DFT results

According to HSE06 on r2SCAN geometries, an O vacancy holding one H (charge 0; as H on metal; the missing O was bonded to 2 In and 1 Zn; nearest metals In at 1.8 Å, In at 1.9 Å, Zn at 2.2 Å, Zn at 2.5 Å and In at 3.5 Å) in low-density non-crystalline InGaZnO4 (mass density 5.24 g/cm³) (remark: not checked against measurements; a learned potential made the glass; this form is never the stable one in HSE06) has an RMS field spread σ_B of the whole In, Ga and H EPR hyperfine pattern about its center of gravity of 297.2 mT, an overall ESR hyperfine broadening from In, Ga and H nuclei (standard deviation σ, single dominant nucleus excluded) of 65.4 mT and a spin participation ratio (as a fraction of a cell of about 170 atoms) of 0.047.
At the r²SCAN level, an O vacancy (charge +1; the missing O was bonded to 1 In and 2 Ga; nearest metals Ga at 1.7 Å, In at 2.7 Å, Ga at 2.9 Å, Ga at 3.0 Å and Zn at 3.1 Å) in amorphous InGaZnO_x (In/Ga/Zn molar ratio 1/2/1) (remark: not checked against measurements; a learned potential made the glass; this form is never the stable one in HSE06) shows an RMS field spread σ_B of the whole In, Ga and H EPR hyperfine pattern about its center of gravity of 142.6 mT, an overall ESR hyperfine broadening from In, Ga and H nuclei (standard deviation σ, single dominant nucleus excluded) of 6.4 mT and a spin participation ratio (as a fraction of a cell of about 170 atoms) of 0.021.
At the LAK on r2SCAN geometries level, interstitial H (charge 0; as a hydroxyl; nearest metals Ga at 2.4 Å, Ga at 2.6 Å, In at 2.7 Å, In at 2.8 Å and Ga at 2.8 Å) in amorphous In-Ga-O with In:Ga = 1:1 (remark: not checked against measurements; a learned potential made the glass; this form is never the stable one in HSE06) shows an RMS field spread σ_B of the whole In, Ga and H EPR hyperfine pattern about its center of gravity of 497.6 mT, an overall ESR hyperfine broadening from In, Ga and H nuclei (standard deviation σ, single dominant nucleus excluded) of 33.3 mT and a spin participation ratio (as a fraction of a cell of about 180 atoms) of 0.029.
According to HSE06 on r2SCAN geometries, an O vacancy holding one H (charge 0; as H on metal; the missing O was bonded to 2 Ga and 2 Zn; nearest metals Zn at 1.8 Å, Zn at 2.2 Å, Ga at 2.7 Å, Ga at 3.1 Å and Ga at 3.4 Å) in amorphous InGaZnO_x (In/Ga/Zn molar ratio 1/3/6) (remark: not checked against measurements; a learned potential made the glass; this form is never the stable one in HSE06) has an RMS field spread σ_B of the whole In, Ga and H EPR hyperfine pattern about its center of gravity of 91.7 mT, an overall ESR hyperfine broadening from In, Ga and H nuclei (standard deviation σ, single dominant nucleus excluded) of 3.6 mT and a spin participation ratio (as a fraction of a cell of about 150 atoms) of 0.038.
At the HSE06 on r2SCAN geometries level, an O vacancy holding one H (charge 0; as H on metal; the missing O was bonded to 2 In and 2 Zn; nearest metals In at 2.0 Å, Zn at 2.1 Å, In at 2.2 Å, Zn at 2.3 Å and Zn at 3.0 Å) in amorphous In-Zn-O with In:Zn = 1:1 (remark: not checked against measurements; a learned potential made the glass; it may ionize in a larger cell; this form is never the stable one in HSE06) shows an RMS field spread σ_B of the whole In, Ga and H EPR hyperfine pattern about its center of gravity of 219.7 mT, an overall ESR hyperfine broadening from In, Ga and H nuclei (standard deviation σ, single dominant nucleus excluded) of 18.1 mT and a spin participation ratio (as a fraction of a cell of about 160 atoms) of 0.057.
According to r²SCAN, an O vacancy (charge +1; the missing O was bonded to 2 Ga and 1 Zn; nearest metals Ga at 1.8 Å, Ga at 2.0 Å, Zn at 2.6 Å, Zn at 3.0 Å and Zn at 3.4 Å) in amorphous Ga-Zn-O with Ga:Zn = 1:5 (remark: not checked against measurements; a learned potential made the glass; this form is never the stable one in HSE06) has an RMS field spread σ_B of the whole In, Ga and H EPR hyperfine pattern about its center of gravity of 37.9 mT, an overall ESR hyperfine broadening from In, Ga and H nuclei (standard deviation σ, single dominant nucleus excluded) of 22.3 mT and a spin participation ratio (as a fraction of a cell of about 150 atoms) of 0.068.
According to LAK on r2SCAN geometries, interstitial H (charge 0; as H on metal; nearest metals Zn at 1.7 Å, In at 2.0 Å, Zn at 2.3 Å, In at 2.8 Å and In at 2.9 Å) in amorphous In-Zn-O with In:Zn = 1:2 (remark: not checked against measurements; a learned potential made the glass; the structure isn't a minimum in HSE06; this form is never the stable one in HSE06) has an RMS field spread σ_B of the whole In, Ga and H EPR hyperfine pattern about its center of gravity of 22.3 mT, an overall ESR hyperfine broadening from In, Ga and H nuclei (standard deviation σ, single dominant nucleus excluded) of 11.9 mT and a spin participation ratio (as a fraction of a cell of about 160 atoms) of 0.063.
At the LAK on r2SCAN geometries level, an O vacancy (charge +1; the missing O was bonded to 1 In and 2 Ga; nearest metals Ga at 1.8 Å, Ga at 2.0 Å, In at 3.1 Å, Ga at 3.2 Å and Zn at 3.3 Å) in amorphous InGaZnO_x (In/Ga/Zn molar ratio 1/4/1) (remark: not checked against measurements; a learned potential made the glass; this form is never the stable one in HSE06) shows an RMS field spread σ_B of the whole In, Ga and H EPR hyperfine pattern about its center of gravity of 113.5 mT, an overall ESR hyperfine broadening from In, Ga and H nuclei (standard deviation σ, single dominant nucleus excluded) of 7.3 mT and a spin participation ratio (as a fraction of a cell of about 170 atoms) of 0.028.